First-principles data

Task: estimate the r²SCAN+U result for RbPuF₅ (P1̄, #2).
Answer: calculated energy gap 2.13 eV

Task: estimate the r2SCAN result for Y₂Mg₂In (Cmmm, #65).
Answer: calculated energy gap 0.00 eV